{"formula": "La3S4", "sg": "I-43d", "xc": "PBEsol", "λL (clean limit) [nm]": 131, "coherence length ξ of the defect-free superconductor [nm]": 8, "superconducting gap variation over the Fermi surface [%]": 13, "twice the first moment of the Eliashberg function α²F(ω) [meV²]": 360}
{"formula": "Sc3AsSe2", "sg": "Immm", "xc": "r2SCAN", "λL (clean limit) [nm]": 49, "intrinsic coherence length ξ0 (r²SCAN, SOC-corrected where applicable) [nm]": 3604, "product λ⟨ω²⟩ of EPC constant and mean square phonon frequency in r2SCAN, with any SOC correction [meV²]": 163, "logarithmic average phonon frequency ω_log in r2SCAN, including any spin-orbit correction [meV]": 18.9}